Calculated properties

| Crystal | Space group | Method | Theoretical band gap [eV] | observed |
|---|---|---|---|---|
| tetragonal K2TaNbO6 | P4/mmm | GGA-PBE | 1.62 | KTa0.5Nb0.5O3 (alloy): band gap = 3.6 eV |